Li₇Sr₂CuN₄ [No. 44] was studied in r2SCAN, where its calculated density equals 2.98 g cm⁻³, its formation energy with respect to competing phases equals 9 meV/atom and its cohesive energy Ec equals 3.20 eV/atom.